At the r2SCAN level, AlC4V8 (space group C2/m, #12) shows a shear modulus of 92 GPa and an elastic modulus (E) of 243 GPa.
According to r2SCAN, AsMg2P3Sn2 (space group C2, #5) has a shear modulus of 28 GPa and an elastic modulus (E) of 73 GPa.
At the r²SCAN+rVV10 level, HgLi2SnTe4 (space group I-42m, #121) shows a shear modulus of 11 GPa and an elastic modulus (E) of 29 GPa.
At the r²SCAN+U level, CuF6K2Li (space group Fm-3m, #225) shows a shear modulus of 32 GPa and an elastic modulus (E) of 80 GPa.
At the r²SCAN+U level, Li2NiMn(PO4)2 (space group Pmc21) shows a shear modulus of 55 GPa and an elastic modulus (E) of 139 GPa.
According to r²SCAN+rVV10, InLiMgO3 (space group Imm2, #44) has a shear modulus of 91 GPa and an elastic modulus (E) of 224 GPa.
At the r²SCAN+rVV10 level, maslovite (BiPtTe) shows a shear modulus of 38 GPa and an elastic modulus (E) of 102 GPa.
At the r²SCAN+rVV10 level, AsCuGeTe (space group R3m, #160) shows a shear modulus of 21 GPa and an elastic modulus (E) of 57 GPa.
At the r²SCAN+rVV10 level, Ac3CPb (space group Pm-3m, #221) shows a shear modulus of 36 GPa and an elastic modulus (E) of 88 GPa.
According to r2SCAN, Li2CeAs2 (space group P-3m1) has a shear modulus of 33 GPa and an elastic modulus (E) of 81 GPa.
At the r²SCAN+rVV10 level, AgSnTe2 (space group P4/mmm, #123) shows a shear modulus of 23 GPa and an elastic modulus (E) of 61 GPa.
At the r2SCAN level, Mn3Ru (space group Fm-3m, #225) shows a shear modulus of 50 GPa and an elastic modulus (E) of 132 GPa.
At the r²SCAN+rVV10 level, chalcopyrite MgP2Sn shows a shear modulus of 29 GPa and an elastic modulus (E) of 75 GPa.
At the r2SCAN level, C4NbZr3 (space group Cmmm, #65) shows a shear modulus of 191 GPa and an elastic modulus (E) of 456 GPa.
At the r²SCAN+U level, Mg2MnO6W (space group R3, #146) shows a shear modulus of 69 GPa and an elastic modulus (E) of 178 GPa.
According to r2SCAN, N2OTi6 (space group Pnnm, #58) has a shear modulus of 116 GPa and an elastic modulus (E) of 294 GPa.
At the r2SCAN level, Sb3Sc4Se (space group Cmmm, #65) shows a shear modulus of 45 GPa and an elastic modulus (E) of 113 GPa.
At the r2SCAN level, BaLiS3Sb (space group Pbam, #55) shows a shear modulus of 15 GPa and an elastic modulus (E) of 38 GPa.
According to r2SCAN, RuTe2 (space group Pa-3) has a shear modulus of 85 GPa and an elastic modulus (E) of 207 GPa.
At the r2SCAN level, O8SiTi3 (space group P-43m, #215) shows a shear modulus of 73 GPa and an elastic modulus (E) of 200 GPa.
According to r2SCAN, Au5Pt4 (space group I4/mmm, #139) has a shear modulus of 36 GPa and an elastic modulus (E) of 103 GPa.
According to r²SCAN+rVV10, LaMoO4 (space group C2/c, #15) has a shear modulus of 55 GPa and an elastic modulus (E) of 146 GPa.
At the r²SCAN+rVV10 level, molybdenum diboride (space group P6_3/mmc, #194) shows a shear modulus of 236 GPa and an elastic modulus (E) of 560 GPa. Experiment gives MoB2 (phase not stated) a Young's modulus of 569 GPa.
According to r2SCAN, BHf4N3 (space group Pm-3m, #221) has a shear modulus of 179 GPa and an elastic modulus (E) of 433 GPa.
According to r²SCAN+rVV10, μ-Ni7Ta6 has a shear modulus of 116 GPa and an elastic modulus (E) of 298 GPa.
According to r²SCAN+rVV10, Cu3NbS2Te2 (space group Cmm2, #35) has a shear modulus of 27 GPa and an elastic modulus (E) of 68 GPa.
According to r²SCAN+rVV10, CdCsErTe3 (space group Cmcm, #63) has a shear modulus of 15 GPa and an elastic modulus (E) of 37 GPa.
At the r²SCAN+rVV10 level, HfZnAl2 (space group P4/mmm) shows a shear modulus of 89 GPa and an elastic modulus (E) of 213 GPa.
According to r2SCAN, ZnPt3O6 (space group Cmmm) has a shear modulus of 68 GPa and an elastic modulus (E) of 186 GPa.
According to r2SCAN, Al16Ni3Y4 (space group P4/mmm, #123) has a shear modulus of 69 GPa and an elastic modulus (E) of 168 GPa.
According to r²SCAN+rVV10, Li2Se4SnZn (space group I-42m, #121) has a shear modulus of 17 GPa and an elastic modulus (E) of 44 GPa.
At the r2SCAN level, CHf2Nb (space group R-3m, #166) shows a shear modulus of 73 GPa and an elastic modulus (E) of 189 GPa.